triclinic MgGa₅AlN₂P₅ (#1), middle pair by DFT-PBEsol (remark: doubtful) -> defect pairing energy (negative when pairing is favourable) -0.912 eV
AlGe9Si2 (P1), middle pair by GFN1-xTB (tight binding) (remark: doubtful: the reference from which the result counts may be unsound) -> defect pairing energy (negative when pairing is favourable) 0.110 eV
rhombohedral Cd₅HgSbSe₅ (#146), middle pair by DFT-PBEsol (remark: doubtful: the reference from which the result counts may be unsound) -> defect pairing energy (negative when pairing is favourable) -0.249 eV
monoclinic Rb₂Sr₄Bi₂O₉F (#8), dopants on mutually distant sites by SevenNet-0 (machine-learned potential) (remark: doubtful: the cells may differ in a second way, such as a distortion that only some of them made, so their differences needn't come from the stated change) -> defect pairing energy (negative when pairing is favourable) -0.653 eV
Mg3Al2Cd16Te21 (Cm), far pair by DFT-r2SCAN (remark: doubtful: the cell, or its vacuum, may be too small for this result) -> defect pairing energy (negative when pairing is favourable) 0.185 eV
monoclinic Cs₃Y₃Zn₃BiSe₈ (#8), middle pair by PET-MAD-S 1.6 (machine-learned potential) -> defect pairing energy (negative when pairing is favourable) 0.139 eV
Sr3Hf3HO8 (P1), close pair by r²SCAN+rVV10 (remark: doubtful: the cells may differ in a second way, such as a distortion that only some of them made, so their differences needn't come from the stated change) -> defect pairing energy (negative when pairing is favourable) -1.118 eV
orthorhombic Ti₄RuIr₇Al₄ (#38), middle pair by SOGGA (remark: doubtful: it includes the strain energy of another functional's geometry) -> defect pairing energy (negative when pairing is favourable) -0.051 eV
triclinic Mo₄MgAl₁₉ (#1), dopants close together by EAM (force field) -> defect pairing energy (negative when pairing is favourable) -0.034 eV
cubic Mn₄InCo₇Si₄ (#227), dopants on mutually distant sites by DFT-PBEsol (remark: doubtful) -> defect pairing energy (negative when pairing is favourable) 0.076 eV
orthorhombic Mg₅PbNb₂Ir₈ (#65), middle pair by PET-OMAD-S (machine-learned potential) -> defect pairing energy (negative when pairing is favourable) 0.186 eV
rhombohedral CaSb₇Te₆ (#160), dopants on mutually distant sites by r²SCAN+rVV10 (remark: doubtful: it includes the strain energy of another functional's geometry) -> defect pairing energy (negative when pairing is favourable) 2.112 eV
Na2ZrGe2SO6 (P1), close pair by DFT-r2SCAN (remark: doubtful: the reference from which the result counts may be unsound) -> defect pairing energy (negative when pairing is favourable) 0.237 eV
monoclinic Al₇GeC₄O₄ (#12), dopants on mutually distant sites by DFT-PBEsol (remark: doubtful) -> defect pairing energy (negative when pairing is favourable) -0.824 eV
monoclinic ZrW₆B₇ (#15), dopants on mutually distant sites by HSE12 (remark: doubtful: it includes the strain energy of another functional's geometry) -> defect pairing energy (negative when pairing is favourable) 0.011 eV
Cs3Li3Fe3AsS5 (P1), middle pair by r²SCAN+rVV10 (remark: doubtful: it includes the strain energy of another functional's geometry) -> defect pairing energy (negative when pairing is favourable) -0.003 eV
rhombohedral Ta₇Nb₇V₇C₁₂P₂ (#146), dopants on mutually distant sites by DFT-PBEsol (remark: doubtful: the reference from which the result counts may be unsound) -> defect pairing energy (negative when pairing is favourable) -0.634 eV
orthorhombic Ir₁₄PtAl₃ (#65), middle pair by HISS (remark: doubtful: it includes the strain energy of another functional's geometry) -> defect pairing energy (negative when pairing is favourable) -0.059 eV
triclinic SbSe₁₁Cl₆ (#1), middle pair by rMS-RPBEl (remark: doubtful: it includes the strain energy of another functional's geometry) -> defect pairing energy (negative when pairing is favourable) 0.093 eV
hexagonal ZrRu₁₇ (#187), dopants on mutually distant sites by TM (remark: doubtful: it includes the strain energy of another functional's geometry) -> defect pairing energy (negative when pairing is favourable) 0.175 eV
triclinic Zn₄AuP₇ (#1), middle pair by BEEF-vdW (remark: doubtful: it includes the strain energy of another functional's geometry) -> defect pairing energy (negative when pairing is favourable) -0.316 eV
monoclinic AlIn₈As₉ (#8), middle pair by DFT-r2SCAN -> defect pairing energy (negative when pairing is favourable) -0.053 eV
trigonal Ga₉TeSe₅S₃ (#157), dopants close together by rVV10 -> defect pairing energy (negative when pairing is favourable) 0.074 eV
monoclinic La₄Ni₃CO₇ (#5), middle pair by DFT-r2SCAN (remark: doubtful: the reference from which the result counts may be unsound) -> defect pairing energy (negative when pairing is favourable) -0.021 eV
rhombohedral Ir₄SeO₇ (#148), dopants close together by PET-OMat-S (machine-learned potential) -> defect pairing energy (negative when pairing is favourable) -1.246 eV
triclinic In₇PbO₁₂ (#1), dopants close together by DFT-HSE06 (remark: doubtful: it includes the strain energy of another functional's geometry) -> defect pairing energy (negative when pairing is favourable) -0.896 eV
monoclinic ordered Cd₄.₅Zn₆.₅AlO₁₂ (#8), dopants close together by DFT-PBEsol (remark: doubtful: the reference from which the result counts may be unsound) -> defect pairing energy (negative when pairing is favourable) 0.785 eV
triclinic NaHg₅S₆ (#1), dopants on mutually distant sites by rVV10 (remark: doubtful: the cell, or its vacuum, may be too small for this result) -> defect pairing energy (negative when pairing is favourable) -0.219 eV
triclinic Ga₈As₅SeSb₂ (#1), dopants close together by DFT-PBEsol (remark: doubtful: the reference from which the result counts may be unsound) -> defect pairing energy (negative when pairing is favourable) 0.207 eV
Ag4In2B2PSe7 (P1), far pair by DFT-HSE06 (remark: doubtful: it includes the strain energy of another functional's geometry) -> defect pairing energy (negative when pairing is favourable) -0.276 eV
monoclinic CdAg₅Al₁₀ (#8), dopants close together by DFT-PBEsol (remark: doubtful: the cells may differ in a second way, such as a distortion that only some of them made, so their differences needn't come from the stated change) -> defect pairing energy (negative when pairing is favourable) -0.175 eV
monoclinic Au₉Cu₈Ag (#8), dopants on mutually distant sites by EAM (force field) (remark: doubtful: the cell, or its vacuum, may be too small for this result) -> defect pairing energy (negative when pairing is favourable) 0.013 eV